When the step in which adsorbed RuO(OH) and adsorbed H react to give adsorbed RuO and adsorbed H2O on Al/Ru-terminated RuAl(110) is calculated with rev-vdW-DF2 (remark: the saddle is only one stage's, and another may be higher; DFT didn't follow the whole path), the length of the breaking Ru-O bond in the transition state is 3.44 angstrom, the oxygen-hydrogen distance in the activated complex (bond being formed) is 1.30 angstrom, the magnitude of the TS imaginary frequency with the slab atoms held fixed is 1207 cm-1, the net Bader charge on the adsorbate in the activated complex is -1.79 e and the zero-point energy correction to the forward activation energy is -0.10 eV.

When the reaction Ru(acac)3* + O* → Ru(acac)2* + CH3C(O)2CHC(CH3)O* on Ru(10-15) precovered with 5.9 O per nm² (1.69 nm² cell, acac: acetylacetonate) is calculated with rev-vdW-DF2 (remark: the layer rearranges into a higher form than its reference, and a lower one may exist; the search may have missed a lower arrangement of the layer; the barrier may be too low, as DFT didn't follow the whole path; DFT didn't follow the whole path), the length of the breaking Ru-O bond in the transition state is 2.67 angstrom, the carbon-oxygen distance in the activated complex (bond being formed) is 1.47 angstrom, the magnitude of the TS imaginary frequency with the slab atoms held fixed is 116 cm-1, the net Bader charge on the adsorbate in the activated complex is -1.48 e and the zero-point energy correction to the forward activation energy is -0.03 eV.